At the PBEsol ΔSCF on r2SCAN+rVV10 geometries level, a surface Hf atom (bonded to 6 O, and to F of the adsorbate; 1.1 Å below the adsorbate-free surface's top heavy atom) beside reacted MoF6 (split into F4Mo (on Hf and O) and 2 × F (on Hf)) on bare monoclinic HfO2(001) (coverage 0.95 per nm²) (remark: its lab check passed, but had no case like this; the surface is metastable, as it has a lower form; its calibration, in a metal, may not carry over; other products may be lower; less sure for a transition metal in a compound) shows a binding energy E_b of the hafnium 4f7/2 level with respect to the vacuum level of the surface without adsorbates (calibrated to one measured line) of 21.75 eV.